DFT results

- zinc-blende InSb(110) surface, 6.9 Å film: HSE06 EA 4.20 eV [measured: electron affinity 4.59 eV (single crystal, (110) face, photoelectric threshold minus gap)]
- trigonal ordered Ga0.5Al0.5N(11-20) surface (space group #156), 7.9 Å film: PBE EA 3.63 eV
- Si3N4, (0001)-oriented film, about 7 Å thick: SCAN EA 3.64 eV
- rhombohedral ordered Ba0.5Sr0.5F2(11-20) surface (space group #166), 8.6 Å film: HSE06@PBE EA 0.79 eV
- SnSi3H, 2D form, with Cl for the outermost H: HSE03 EA 4.95 eV
- pyrite-type SnO2(001) surface (space group #205), 10.2 Å film: RPBE EA 6.47 eV [measured: SnO2 (P42/mnm): electron affinity 4.8 eV]
- rhombohedral Hg2Zn3S4Se(11-20) surface (space group #160), 7.9 Å film: PBEsol+D3 EA 4.23 eV
- zinc-blende AlSb(110) surface, 6.6 Å film: rVV10 EA 4.70 eV [measured: electron affinity 3.65 eV (single crystal, (110) face, photoelectric threshold minus gap)]
- berndtite (SnS2) (space group #164), 2D form, 1 layer: r2SCAN+D3(BJ) EA 5.16 eV [measured: SnS2 (P-3m1): electron affinity 4.16 eV (single crystal, 300 K, slight surface contamination, possible band bending, XPS and IPES)]
- Pb2SSe (space group R-3m), (10-10) surface, 6.1 Å film: r²SCAN EA 4.15 eV
- rhombohedral ordered AlP0.5As0.5(11-20) surface (space group #160), 7.9 Å film: PBEsol EA 4.41 eV
- alpha-GeTe (space group R3m), (11-20) surface, 4.2 Å film: HSE06@PBE EA 3.83 eV [measured: GeTe (R3m): electron affinity 4.2 eV (2e+20 carriers per cm³, from Al-Al2O3-GeTe junction, tunnelling)]